First-principles data

Task: estimate the transition-state theory on optB88-vdW//r2SCAN+rVV10 (no better than guessing on published processes) result for the initial uptake of MoCl5 after the inhibitor bis(dimethylamino)dimethylsilane (100 Pa; a layer with a one-molecule gap in each cell wherever it stays) on disordered RuO2 layer on Ru(0001), with 3.8 OH per nm² (a model of ruthenium's native oxide) versus amorphous SiO2 with 4.1 OH per nm² (precursor at 10 Pa) (remark: r2SCAN+rVV10 missed its lab check on sticking probabilities; first steps on ideal surfaces, not a film's selectivity; one patch of a glass that a learned potential made; the slab has a lower form; this approach missed its lab check on selectivity; uptake on oxidised Ru is rough).
Answer: decimal log of the ratio of uptake rates on oxidized Ru and on SiO₂ at 250 °C 4.1